{"formula": "CF2 adsorbed on W(110), with half a layer of O in threefold hollows (2×1)", "case": "coverage 0.88 per nm², intact", "xc": "rev-vdW-DF2", "remark": "at best metastable, as a reacted form is lower in r2SCAN+rVV10", "shortest bond from adsorbate C to surface W [Å]": 2.11}